Computed values

According to DFT-PBEsol, the (100) surface of WMoSi4 (C2/m) (15.7 Å film) (remark: doubtful: it includes the strain energy of another functional's geometry) has a surface energy of 2.70 J/m².
At the SevenNet-0+D3(BJ) (machine-learned potential) level, the (11-20) surface of ordered Cd$_{0.5}$Zn$_{0.5}$Se (P3m1, trigonal) (6.2 Å thick film) shows a surface energy of 0.45 J/m².
According to SevenNet-0 (machine-learned potential), the (11-20) surface of WMo$_{6}$ (R-3, rhombohedral) (11.7 Å thick film) has a surface energy of 2.69 J/m².
According to DFT-PBE, the (100) surface of orthorhombic Ag$_{3}$Sn (7.3 Å thick film) has a surface energy of 0.59 J/m².
According to DFT-r2SCAN, the (110) surface of chalcopyrite cadmium germanium arsenide (8.4 Å thick film) (remark: doubtful: it includes the strain energy of another functional's geometry) has a surface energy of 0.57 J/m².
According to SevenNet-0 (machine-learned potential), the (001) surface of titania(B) (6.3 Å thick film) has a surface energy of 0.34 J/m². Experiment gives TiO2 (rutile, P42/mnm) a mean surface energy of 2.2 J/m² (surface enthalpy).
According to DFT-PBEsol, the (10-10) surface of LaNiZn (P-62m, hexagonal) (12.3 Å thick film) has a surface energy of 1.30 J/m².
At the MACE-MPA-0 (machine-learned potential) level, the (10-10) surface of NaNbS2 (P63/mmc) (5.9 Å film) shows a surface energy of 0.99 J/m².
At the MACE-MPA-0 (machine-learned potential) level, the (110) surface of nickel monosilicide (Pmmn, orthorhombic) (8.8 Å thick film) (remark: doubtful) shows a surface energy of 1.17 J/m².
According to PET-MAD-S 1.6 (machine-learned potential), the (11-20) surface of ZrSiC$_{2}$ (R3m, rhombohedral) (6.6 Å thick film) has a surface energy of 1.38 J/m².
According to DFT-PBEsol, the (11-20) surface of RuRh (R-3m, rhombohedral) (5.3 Å thick film) has a surface energy of 3.11 J/m².
At the PET-MAD-S 1.6 (machine-learned potential) level, the (110) surface of cubic BAs (F-43m) (6.8 Å film) shows a surface energy of 1.60 J/m².